Relaxed structures from a DFT study of Au on Ge's site at the 30° Shockley partial in Ge (Fd-3m)

They can include metastable forms and reference structures, such as a clean host or a free molecule. Learned potentials proposed many of the starting structures, and made any amorphous part.

The defect in the dipole's cell (AuGe575, charge -1), relaxed in r2SCAN:
576
Lattice="21.4749 -19.7064 0.976 20.3655 19.7064 -0.8394 0 0 16.0607" pbc="T T T"
Ge 12.505 6.931 -0.279
Ge 12.513 9.412 -0.325
Ge 28.769 10.262 -0.284
Ge 17.227 6.14 -0.157
Ge 26.495 6.968 -0.185
Ge 26.47 9.417 -0.196
Ge 14.855 10.222 -0.208
Ge 14.879 12.69 -0.186
Ge 17.283 3.682 -0.086
Ge 24.249 3.685 -0.068
Ge 24.191 6.14 -0.129
Ge 19.548 6.955 -0.128
Ge 19.526 9.413 -0.147
Ge 21.846 10.232 -0.144
Ge 21.852 12.691 -0.117
Ge 17.215 13.514 -0.128
Ge 24.166 13.515 -0.145
Ge 17.274 15.977 -0.057
Ge 24.203 15.972 -0.08
Ge 21.948 2.859 -0.042
Ge 19.612 16.806 -0.03
Ge 19.761 -0.417 0.095
Ge 15.205 0.402 0.08
Ge 22.063 0.404 0.076
Ge 19.897 -2.872 0.199
Ge 12.939 -0.43 0.157
Ge 12.973 -2.9 0.288
Ge 26.895 -2.872 0.288
Ge 29.326 -6.964 0.443
Ge 10.747 -6.3 0.457
Ge 10.742 -3.894 0.458
Ge 31.667 -3.645 0.509
Ge 8.408 -7.015 0.582
Ge 31.667 -6.127 0.562
Ge 6.14 -2.891 0.698
Ge 34.027 -2.847 0.874
Ge 6.203 -0.407 0.873
Ge 3.946 0.429 0.966
Ge 41.257 -0.424 1.082
Ge 38.958 0.412 1.123
Ge 4.226 2.887 1.197
Ge 34.22 -0.384 1.291
Ge 6.597 3.686 1.281
Ge 6.643 6.152 1.371
Ge 34.541 3.756 1.467
Ge 34.569 6.199 1.52
Ge 8.994 6.934 1.587
Ge 32.229 3.004 1.691
Ge 29.943 7.04 1.678
Ge 29.933 9.472 1.701
Ge 11.349 10.252 1.659
Ge 9.601 -0.651 1.794
Ge 11.436 2.808 1.758
Ge 13.757 3.666 1.839
Ge 13.713 6.13 1.756
Ge 27.66 6.163 1.816
Ge 16.044 6.95 1.836
Ge 16.031 9.412 1.812
Ge 25.312 10.232 1.82
Ge 25.312 12.681 1.844
Ge 18.464 2.858 1.947
Ge 25.414 2.867 1.947
Ge 27.703 3.707 1.874
Ge 20.716 6.134 1.89
Ge 23.028 6.955 1.879
Ge 23.002 9.409 1.861
Ge 18.358 10.233 1.856
Ge 18.373 12.696 1.882
Ge 20.699 13.517 1.899
Ge 20.775 3.677 1.954
Ge 20.75 15.976 1.968
Ge 23.072 16.808 1.95
Ge 16.297 -0.421 2.141
Ge 23.245 -0.419 2.091
Ge 30.062 -0.4 2.08
Ge 11.752 0.381 2.137
Ge 18.598 0.405 2.102
Ge 25.536 0.409 2.066
Ge 18.736 -16.823 2.167
Ge 21.065 -15.993 2.155
Ge 21.124 -13.533 2.238
Ge 21.072 -3.693 2.219
Ge 16.427 -2.876 2.23
Ge 23.385 -2.874 2.23
Ge 16.512 -12.694 2.292
Ge 23.453 -12.713 2.26
Ge 23.474 -10.251 2.297
Ge 16.519 -10.243 2.325
Ge 18.83 -9.423 2.289
Ge 25.804 -9.437 2.35
Ge 18.812 -6.968 2.281
Ge 25.797 -6.973 2.334
Ge 14.174 -6.164 2.345
Ge 21.125 -6.15 2.274
Ge 14.133 -3.71 2.293
Ge 28.086 -3.686 2.343
Ge 32.216 0.646 2.349
Ge 28.126 -6.153 2.42
Ge 9.582 -3.007 2.432
Ge 30.407 -2.829 2.429
Ge 30.491 -10.288 2.522
Ge 11.892 -9.456 2.45
Ge 11.882 -7.018 2.478
Ge 32.846 -6.973 2.596
Ge 7.252 -6.209 2.608
Ge 7.275 -3.772 2.652
Ge 35.192 -6.173 2.783
Ge 7.577 0.377 2.798
Ge 35.235 -3.702 2.859
Ge 37.603 -2.9 2.937
Ge 2.821 -0.424 2.959
Ge 0.533 0.416 3.009
Ge 37.877 -0.439 3.141
Ge 35.619 0.4 3.21
Ge 7.797 2.824 3.271
Ge 35.683 2.885 3.42
Ge 10.175 6.076 3.631
Ge 33.423 7.01 3.553
Ge 10.171 3.58 3.69
Ge 31.096 3.889 3.68
Ge 31.083 6.298 3.685
Ge 12.512 6.929 3.737
Ge 12.517 9.411 3.693
Ge 28.78 10.259 3.734
Ge 26.5 6.975 3.83
Ge 26.474 9.426 3.819
Ge 14.854 10.232 3.806
Ge 14.875 12.704 3.828
Ge 14.954 2.85 3.892
Ge 28.867 2.894 3.878
Ge 17.278 3.672 3.933
Ge 17.222 6.131 3.86
Ge 24.197 6.141 3.887
Ge 19.543 6.952 3.888
Ge 19.525 9.412 3.867
Ge 21.845 10.234 3.871
Ge 21.857 12.694 3.895
Ge 17.214 13.514 3.894
Ge 24.175 13.518 3.867
Ge 24.222 15.977 3.929
Ge 21.952 2.861 3.975
Ge 24.253 3.684 3.951
Ge 17.268 15.976 3.969
Ge 19.605 16.806 3.991
Ge 19.798 -0.416 4.107
Ge 26.644 -0.412 4.12
Ge 15.084 0.399 4.13
Ge 22.094 0.406 4.095
Ge 28.909 0.421 4.064
Ge 22.206 -16.818 4.156
Ge 17.621 -15.983 4.206
Ge 24.548 -15.988 4.186
Ge 17.6 -3.697 4.239
Ge 19.903 -2.871 4.216
Ge 12.773 -0.455 4.236
Ge 17.661 -13.525 4.28
Ge 24.612 -13.527 4.271
Ge 19.977 -12.705 4.257
Ge 26.953 -12.717 4.343
Ge 19.989 -10.245 4.293
Ge 15.364 -9.423 4.344
Ge 22.309 -9.428 4.301
Ge 15.345 -6.973 4.34
Ge 22.293 -6.969 4.292
Ge 17.651 -6.15 4.29
Ge 24.616 -6.155 4.325
Ge 24.566 -3.696 4.263
Ge 12.975 -2.902 4.31
Ge 26.881 -2.863 4.31
Ge 13.064 -10.264 4.424
Ge 26.983 -10.247 4.372
Ge 29.324 -9.436 4.498
Ge 29.335 -6.952 4.454
Ge 10.699 -6.167 4.482
Ge 10.684 -3.705 4.49
Ge 31.687 -3.603 4.499
Ge 8.401 -7.005 4.602
Ge 31.675 -6.098 4.556
Ge 6.181 -2.918 4.703
Ge 6.393 -0.453 4.816
Ge 34.08 -2.857 4.868
Ge 4.089 0.41 4.928
Ge 32.312 0.646 4.923
Ge 41.234 -0.427 5.146
Ge 34.456 -0.417 5.205
Ge 38.954 0.415 5.203
Ge 4.245 2.878 5.2
Ge 6.609 3.678 5.275
Ge 6.652 6.149 5.375
Ge 34.583 3.779 5.457
Ge 34.586 6.216 5.536
Ge 32.287 3.003 5.59
Ge 8.999 6.936 5.596
Ge 29.947 7.035 5.728
Ge 29.936 9.469 5.73
Ge 11.346 10.268 5.667
Ge 11.404 2.79 5.787
Ge 13.703 6.117 5.777
Ge 27.66 6.163 5.832
Ge 16.036 6.941 5.849
Ge 16.03 9.405 5.821
Ge 25.309 10.23 5.836
Ge 13.739 3.647 5.861
Ge 27.708 3.708 5.884
Ge 20.717 6.136 5.904
Ge 23.028 6.955 5.892
Ge 23 9.41 5.876
Ge 18.359 10.226 5.871
Ge 18.38 12.688 5.895
Ge 25.304 12.68 5.865
Ge 20.705 13.514 5.912
Ge 30.287 -0.351 5.982
Ge 18.468 2.86 5.962
Ge 25.419 2.867 5.967
Ge 20.778 3.679 5.97
Ge 20.76 15.974 5.978
Ge 23.084 16.809 5.958
Ge 16.334 -0.422 6.112
Ge 23.241 -0.416 6.137
Ge 18.626 0.407 6.094
Ge 25.533 0.412 6.128
Ge 18.748 -16.816 6.196
Ge 21.072 -15.984 6.182
Ge 21.075 -3.69 6.239
Ge 16.432 -2.877 6.238
Ge 21.128 -13.524 6.258
Ge 16.527 -12.682 6.305
Ge 23.455 -12.701 6.279
Ge 16.525 -10.233 6.341
Ge 23.48 -10.239 6.313
Ge 18.836 -9.417 6.307
Ge 18.814 -6.963 6.301
Ge 25.811 -6.957 6.348
Ge 21.127 -6.146 6.293
Ge 14.139 -3.713 6.314
Ge 23.387 -2.871 6.252
Ge 11.577 0.356 6.26
Ge 11.895 -9.459 6.437
Ge 25.812 -9.424 6.367
Ge 11.886 -7.023 6.439
Ge 14.18 -6.166 6.353
Ge 28.144 -6.131 6.431
Ge 28.114 -3.657 6.353
Ge 30.449 -2.795 6.429
Ge 30.493 -10.284 6.534
Ge 32.838 -6.951 6.608
Ge 7.24 -6.206 6.63
Ge 9.548 -2.995 6.581
Ge 7.25 -3.773 6.701
Ge 35.187 -6.166 6.804
Ge 35.232 -3.696 6.89
Ge 2.898 -0.423 6.924
Ge 7.387 0.414 6.922
Ge 37.592 -2.89 6.961
Ge 0.614 0.418 6.988
Ge 37.777 -0.419 7.194
Ge 9.527 -0.643 7.256
Ge 35.494 0.452 7.278
Ge 7.759 2.846 7.304
Ge 35.658 2.921 7.45
Ge 10.164 6.08 7.649
Ge 33.432 7.018 7.571
Ge 10.151 3.587 7.71
Ge 31.157 3.734 7.675
Ge 31.13 6.19 7.683
Ge 12.512 9.417 7.703
Ge 28.764 10.275 7.739
Ge 12.504 6.934 7.75
Ge 26.495 6.968 7.845
Ge 26.47 9.418 7.831
Ge 14.855 10.221 7.813
Ge 14.883 12.686 7.831
Ge 14.967 2.85 7.904
Ge 28.88 2.903 7.885
Ge 17.282 3.683 7.946
Ge 17.226 6.14 7.875
Ge 24.192 6.139 7.903
Ge 19.547 6.956 7.904
Ge 19.525 9.415 7.885
Ge 21.845 10.234 7.888
Ge 21.85 12.693 7.915
Ge 17.219 13.51 7.901
Ge 24.165 13.517 7.887
Ge 29.124 0.459 8.028
Ge 21.951 2.859 7.992
Ge 24.253 3.684 7.966
Ge 17.281 15.971 7.975
Ge 24.202 15.973 7.952
Ge 19.62 16.806 8.001
Ge 19.77 -0.415 8.139
Ge 26.809 -0.399 8.104
Ge 15.202 0.402 8.112
Ge 22.076 0.405 8.13
Ge 22.225 -16.816 8.169
Ge 17.614 -15.981 8.228
Ge 24.564 -15.988 8.194
Ge 19.9 -2.87 8.234
Ge 12.936 -0.43 8.188
Ge 17.66 -13.521 8.3
Ge 24.62 -13.526 8.281
Ge 19.977 -12.701 8.276
Ge 19.995 -10.241 8.31
Ge 22.315 -9.421 8.318
Ge 22.306 -6.961 8.306
Ge 17.644 -6.146 8.308
Ge 24.63 -6.143 8.339
Ge 17.595 -3.69 8.256
Ge 24.588 -3.681 8.277
Ge 12.972 -2.9 8.318
Ge 26.915 -2.855 8.328
Ge 26.962 -12.722 8.353
Ge 13.05 -10.241 8.441
Ge 26.987 -10.249 8.385
Ge 15.361 -9.424 8.361
Ge 15.337 -6.974 8.358
Ge 29.325 -9.433 8.512
Ge 29.335 -6.946 8.471
Ge 10.746 -6.297 8.487
Ge 10.741 -3.892 8.488
Ge 31.676 -3.587 8.526
Ge 8.404 -7.005 8.607
Ge 31.669 -6.086 8.576
Ge 6.138 -2.889 8.731
Ge 34.058 -2.839 8.891
Ge 6.198 -0.405 8.906
Ge 3.94 0.43 9
Ge 41.301 -0.427 9.122
Ge 39.022 0.415 9.171
Ge 4.225 2.887 9.229
Ge 34.34 -0.388 9.274
Ge 6.596 3.686 9.311
Ge 6.643 6.153 9.401
Ge 34.564 3.78 9.504
Ge 34.589 6.217 9.559
Ge 8.993 6.935 9.615
Ge 32.258 3.039 9.72
Ge 29.947 7.048 9.683
Ge 29.934 9.478 9.712
Ge 11.343 10.266 9.682
Ge 9.597 -0.651 9.823
Ge 11.434 2.808 9.787
Ge 13.711 6.132 9.785
Ge 27.669 6.162 9.838
Ge 16.028 9.417 9.841
Ge 13.755 3.667 9.869
Ge 27.722 3.707 9.904
Ge 20.716 6.135 9.921
Ge 16.041 6.954 9.865
Ge 23.028 6.955 9.91
Ge 23.003 9.41 9.892
Ge 18.357 10.234 9.888
Ge 25.313 10.231 9.85
Ge 18.371 12.696 9.916
Ge 25.312 12.68 9.874
Ge 20.698 13.516 9.932
Ge 18.464 2.86 9.978
Ge 25.434 2.868 9.974
Ge 20.777 3.679 9.985
Ge 20.749 15.975 10.003
Ge 23.072 16.807 9.985
Ge 23.309 -0.408 10.13
Ge 30.217 -0.343 10.13
Ge 18.595 0.407 10.134
Ge 25.629 0.415 10.115
Ge 18.751 -16.818 10.212
Ge 21.075 -15.987 10.194
Ge 16.294 -0.42 10.172
Ge 11.748 0.382 10.167
Ge 21.132 -13.527 10.272
Ge 16.527 -12.679 10.326
Ge 23.459 -12.707 10.293
Ge 23.482 -10.243 10.328
Ge 18.839 -9.413 10.32
Ge 18.821 -6.959 10.312
Ge 21.135 -6.14 10.305
Ge 14.133 -3.709 10.323
Ge 21.085 -3.683 10.251
Ge 16.427 -2.875 10.261
Ge 23.402 -2.864 10.263
Ge 32.41 0.692 10.33
Ge 16.528 -10.23 10.357
Ge 25.812 -9.427 10.381
Ge 25.81 -6.96 10.364
Ge 14.174 -6.162 10.375
Ge 28.127 -3.664 10.377
Ge 30.49 -10.285 10.55
Ge 11.894 -9.453 10.48
Ge 11.882 -7.016 10.506
Ge 28.141 -6.135 10.451
Ge 9.581 -3.007 10.462
Ge 30.452 -2.792 10.48
Ge 32.836 -6.954 10.622
Ge 7.252 -6.21 10.639
Ge 7.274 -3.773 10.683
Ge 35.194 -6.191 10.799
Ge 7.574 0.377 10.83
Ge 35.247 -3.733 10.872
Ge 37.609 -2.906 10.965
Ge 2.825 -0.426 11.002
Ge 0.54 0.413 11.059
Ge 37.913 -0.448 11.17
Ge 35.655 0.373 11.238
Ge 7.797 2.823 11.302
Ge 35.657 2.863 11.468
Ge 33.425 7.021 11.586
Ge 10.17 3.581 11.72
Ge 31.099 3.94 11.708
Ge 10.173 6.077 11.66
Ge 31.081 6.331 11.692
Ge 12.512 9.416 11.719
Ge 12.51 6.933 11.764
Ge 26.477 9.422 11.846
Ge 14.85 10.234 11.837
Ge 28.786 10.248 11.761
Ge 14.952 2.852 11.921
Ge 28.89 2.913 11.908
Ge 17.22 6.135 11.891
Ge 24.203 6.14 11.914
Ge 19.542 6.953 11.918
Ge 26.508 6.971 11.857
Ge 19.524 9.413 11.898
Ge 21.845 10.234 11.902
Ge 14.868 12.706 11.861
Ge 21.857 12.694 11.927
Ge 17.208 13.513 11.927
Ge 24.176 13.516 11.899
Ge 21.96 2.863 12.002
Ge 17.275 3.676 11.962
Ge 24.263 3.683 11.976
Ge 17.26 15.974 12.004
Ge 24.223 15.975 11.961
Ge 19.599 16.803 12.026
Ge 19.808 -0.413 12.13
Ge 22.108 0.408 12.113
Ge 22.209 -16.82 12.193
Ge 17.599 -15.992 12.243
Ge 24.55 -15.99 12.221
Ge 19.906 -2.868 12.244
Ge 26.789 -0.388 12.178
Ge 15.079 0.4 12.158
Ge 29.109 0.459 12.183
Ge 17.658 -13.531 12.315
Ge 24.612 -13.529 12.303
Ge 19.975 -12.705 12.29
Ge 19.991 -10.243 12.325
Ge 22.313 -9.423 12.332
Ge 22.303 -6.961 12.322
Ge 17.655 -6.146 12.32
Ge 17.602 -3.693 12.268
Ge 24.59 -3.679 12.293
Ge 12.974 -2.902 12.34
Ge 26.917 -2.852 12.347
Ge 12.77 -0.456 12.265
Ge 26.952 -12.719 12.374
Ge 26.981 -10.251 12.403
Ge 15.367 -9.416 12.374
Ge 15.349 -6.968 12.37
Ge 24.628 -6.144 12.356
Ge 13.069 -10.258 12.454
Ge 29.321 -9.442 12.529
Ge 29.331 -6.962 12.486
Ge 10.699 -6.169 12.512
Ge 10.684 -3.707 12.52
Ge 8.404 -7.014 12.629
Ge 31.662 -6.102 12.595
Ge 31.682 -3.615 12.566
Ge 6.182 -2.922 12.736
Au 32.169 0.59 12.84
Ge 34.09 -2.944 12.886
Ge 6.396 -0.456 12.852
Ge 4.093 0.408 12.966
Ge 34.335 -0.516 13.103
Ge 41.219 -0.431 13.193
Ge 4.248 2.876 13.232
Ge 38.93 0.404 13.252
Ge 6.61 3.677 13.307
Ge 6.652 6.146 13.406
Ge 34.483 3.744 13.481
Ge 32.171 2.947 13.616
Ge 34.57 6.188 13.563
Ge 8.998 6.932 13.627
Ge 11.343 10.258 13.699
Ge 11.404 2.791 13.817
Ge 13.701 6.119 13.805
Ge 29.953 7.027 13.76
Ge 29.938 9.461 13.764
Ge 13.739 3.649 13.889
Ge 27.712 3.711 13.912
Ge 20.718 6.136 13.932
Ge 27.662 6.163 13.864
Ge 16.034 6.945 13.881
Ge 23.031 6.954 13.919
Ge 16.026 9.41 13.854
Ge 23.002 9.408 13.905
Ge 18.357 10.227 13.902
Ge 25.312 10.227 13.866
Ge 18.376 12.689 13.927
Ge 25.306 12.676 13.895
Ge 20.703 13.514 13.943
Ge 18.469 2.861 13.989
Ge 25.423 2.87 13.997
Ge 20.779 3.68 13.996
Ge 20.757 15.973 14.01
Ge 23.083 16.807 13.989
Ge 16.332 -0.422 14.136
Ge 23.251 -0.416 14.15
Ge 18.623 0.407 14.114
Ge 25.548 0.413 14.132
Ge 18.733 -16.826 14.228
Ge 21.06 -15.991 14.214
Ge 21.121 -13.532 14.29
Ge 16.508 -12.69 14.332
Ge 23.448 -12.709 14.31
Ge 23.473 -10.249 14.344
Ge 18.832 -9.419 14.337
Ge 18.814 -6.964 14.33
Ge 21.128 -6.146 14.322
Ge 14.139 -3.713 14.344
Ge 21.077 -3.689 14.265
Ge 16.431 -2.877 14.266
Ge 23.39 -2.871 14.276
Ge 30.412 -0.382 14.256
Ge 11.578 0.356 14.29
Ge 16.521 -10.238 14.371
Ge 25.803 -9.437 14.397
Ge 25.801 -6.974 14.38
Ge 14.18 -6.166 14.383
Ge 28.112 -3.692 14.387
Ge 11.894 -9.461 14.467
Ge 11.886 -7.025 14.47
Ge 28.13 -6.157 14.464
Ge 30.437 -2.835 14.521
Ge 30.49 -10.289 14.566
Ge 32.83 -6.966 14.641
Ge 9.55 -2.997 14.612
Ge 7.245 -6.217 14.661
Ge 7.253 -3.782 14.732
Ge 35.177 -6.181 14.847
Ge 35.222 -3.715 14.938
Ge 37.572 -2.893 14.992
Ge 2.893 -0.425 14.959
Ge 0.606 0.414 15.026
Ge 7.393 0.414 14.953
Ge 37.657 -0.414 15.208
Ge 9.531 -0.645 15.288
Ge 35.307 0.427 15.259
Ge 7.762 2.846 15.335
Ge 35.598 2.893 15.457
Ge 33.417 7.01 15.594
Ge 10.153 3.587 15.742
Ge 31.134 3.743 15.699
Ge 10.165 6.08 15.681
Ge 31.115 6.19 15.741
Ge 14.968 2.85 15.933
Ge 28.862 2.898 15.928
Ge 26.73 -0.417 16.146
Ge 29.016 0.44 16.072
Ge 22.222 -16.82 16.197
Ge 17.571 -16.002 16.249
Ge 24.562 -15.992 16.224
Ge 17.639 -13.538 16.324
Ge 24.617 -13.531 16.31
Ge 19.961 -12.713 16.304
Ge 19.985 -10.252 16.339
Ge 22.306 -9.431 16.348
Ge 22.296 -6.971 16.337
Ge 17.642 -6.149 16.336
Ge 17.593 -3.693 16.284
Ge 24.572 -3.694 16.305
Ge 26.959 -12.728 16.384
Ge 26.982 -10.257 16.416
Ge 15.356 -9.428 16.39
Ge 15.335 -6.977 16.388
Ge 24.618 -6.155 16.369
Ge 13.046 -10.248 16.472
Ge 29.32 -9.445 16.545
